Simulation summary

crystal, symmetry, functional, remark, formation energy referenced to the Immm phases of TaRh2 and TaNi2 [meV atom⁻¹]
RhNiTa, "C2, monoclinic", RPA@r2SCAN, doubtful: it includes the strain energy of another functional's geometry, -47.45